Calculations on MgCuZnO3 [P3m1] (on the lattice of MgCdZnO3) with MACE-MPA-0 (machine-learned potential) yield a stiffness matrix element C44 of 31.09 GPa. Calculations on Pb1 S2 Sn1 [No. 123] (on the lattice of PbSnSe2) with PET-OMat-S (machine-learned potential) yield a stiffness matrix element C44 of 18.34 GPa, a Poisson's ratio (Voigt–Reuss–Hill average) of 0.234, a longitudinal sound velocity vl (polycrystalline) of 3.420 km s⁻¹, a S-wave velocity of the polycrystalline material of 2.015 km s⁻¹ and a θD from elastic constants of 216.5 K. With SevenNet-0 (machine-learned potential), we obtain for Ba1 Fe2 Nb1 O6 [No. 146] a stiffness matrix element C44 of 16.60 GPa, a Poisson's ratio (Voigt–Reuss–Hill average) of 0.362, a longitudinal sound velocity vl (polycrystalline) of 4.904 km s⁻¹, a S-wave velocity of the polycrystalline material of 2.281 km s⁻¹ and a θD from elastic constants of 322.3 K. Calculations on Mo1 O8 Sr2 W1 [No. 82] with PET-MAD-S 1.6 (machine-learned potential) yield a stiffness matrix element C44 of 33.07 GPa. With MACE-MPA-0 (machine-learned potential), we obtain for Fe2GeSi [P-6m2] a stiffness matrix element C44 of 82.33 GPa, a Poisson's ratio (Voigt–Reuss–Hill average) of 0.256, a longitudinal sound velocity vl (polycrystalline) of 6.505 km s⁻¹, a S-wave velocity of the polycrystalline material of 3.723 km s⁻¹ and a θD from elastic constants of 517.0 K. Calculations on Hf8O13 [R-3] with MACE-MPA-0 (machine-learned potential) yield a stiffness matrix element C44 of 46.30 GPa, a Poisson's ratio (Voigt–Reuss–Hill average) of 0.399, a longitudinal sound velocity vl (polycrystalline) of 4.674 km s⁻¹, a S-wave velocity of the polycrystalline material of 1.915 km s⁻¹ and a θD from elastic constants of 265.8 K. With PET-OMat-S+D3(BJ) (machine-learned potential), we obtain for S1 Sb2 Te2 [No. 160] a stiffness matrix element C44 of 20.74 GPa and a Poisson's ratio (Voigt–Reuss–Hill average) of 0.182. Calculations on Ba2 O9 Sr1 Ti3 [No. 164] with rigid-ion Morse (force field) yield a stiffness matrix element C44 of 76.98 GPa. Calculations on Al2 Nb1 Ru4 Ti1 [No. 123] with PET-OMAD-S (machine-learned potential) yield a stiffness matrix element C44 of 105.0 GPa, a Poisson's ratio (Voigt–Reuss–Hill average) of 0.278, a longitudinal sound velocity vl (polycrystalline) of 6.399 km s⁻¹, a S-wave velocity of the polycrystalline material of 3.546 km s⁻¹ and a θD from elastic constants of 488.1 K. With SevenNet-l3i5 (machine-learned potential), we obtain for In3GaSb2As2 [R3m] a stiffness matrix element C44 of 14.96 GPa, a Poisson's ratio (Voigt–Reuss–Hill average) of 0.318, a calculated Vickers hardness (empirical relation) of 2.510 GPa, a longitudinal sound velocity vl (polycrystalline) of 3.423 km s⁻¹, a S-wave velocity of the polycrystalline material of 1.768 km s⁻¹ and a θD from elastic constants of 186.6 K. With MACE-MPA-0 (machine-learned potential), we obtain for Ni1 Rh2 [No. 164] a stiffness matrix element C44 of 109.1 GPa, a Poisson's ratio (Voigt–Reuss–Hill average) of 0.291, a longitudinal sound velocity vl (polycrystalline) of 6.097 km s⁻¹, a S-wave velocity of the polycrystalline material of 3.308 km s⁻¹ and a θD from elastic constants of 463.9 K. Calculations on Co1 Ni2 O6 Te1 [No. 146] with PET-OMat-S (machine-learned potential) yield a stiffness matrix element C44 of 61.92 GPa. Calculations on CdCo4O5 [I-4m2] with PET-OMat-S (machine-learned potential) yield a stiffness matrix element C44 of 43.68 GPa, a Poisson's ratio (Voigt–Reuss–Hill average) of 0.393, a longitudinal sound velocity vl (polycrystalline) of 5.303 km s⁻¹, a S-wave velocity of the polycrystalline material of 2.228 km s⁻¹ and a θD from elastic constants of 318.2 K. Calculations on As1 In6 P5 [No. 146] with GFN1-xTB (tight binding) yield a stiffness matrix element C44 of 18.73 GPa. With PET-OMat-S (machine-learned potential), we obtain for C1 Si9 [No. 82] a stiffness matrix element C44 of 83.37 GPa, a Poisson's ratio (Voigt–Reuss–Hill average) of 0.220, a calculated Vickers hardness (empirical relation) of 10.31 GPa, a longitudinal sound velocity vl (polycrystalline) of 8.800 km s⁻¹, a S-wave velocity of the polycrystalline material of 5.270 km s⁻¹ and a θD from elastic constants of 663.8 K. With SevenNet-0 (machine-learned potential), we obtain for Co1 Ni1 Ru2 [No. 187] a stiffness matrix element C44 of 53.93 GPa, a Poisson's ratio (Voigt–Reuss–Hill average) of 0.391, a longitudinal sound velocity vl (polycrystalline) of 5.373 km s⁻¹, a S-wave velocity of the polycrystalline material of 2.275 km s⁻¹ and a θD from elastic constants of 330.1 K.